Computed values

Q: What does rev-vdW-DF2//r2SCAN+rVV10 give for the removal of one surface atom as SiF3(g) on (11-20) face of 4H-SiC, initially bare, after uptake of 29.8 F per square nanometre (surface area of 1.07 nm² per cell) (remark: not checked against measurements; a rebuilt layer, which a real surface needn't reach; an upper bound)?
A: The energy cost of removal at the easiest site found, with any ligands abstracted from the surface is 0.92 eV.

Task: estimate the rev-vdW-DF2//r2SCAN+rVV10 result for the removal of one surface atom as H2O(g) on amorphous HfO<sub>2</sub> with 6.7 OH/nm² after adsorption of 1.7 HCl/nm² (surface area of 1.20 nm² per cell) (remark: not checked against measurements; a rebuilt layer, which a real surface needn't reach; an upper bound; one patch of a glass that a learned potential made).
Answer: energy cost of removal at the easiest site found, with any ligands abstracted from the surface 1.50 eV

Task: estimate the r2SCAN+rVV10 result for the removal of one surface atom as MgF2(g) on MgO(111) after fluorination, with 13.1 bridging F/nm², plus 8.7 HF/nm² adsorbed (surface area of 0.92 nm² per cell) (remark: not checked against measurements; a rebuilt layer, which a real surface needn't reach; an upper bound).
Answer: energy cost of removal at the easiest site found, with any ligands abstracted from the surface 5.17 eV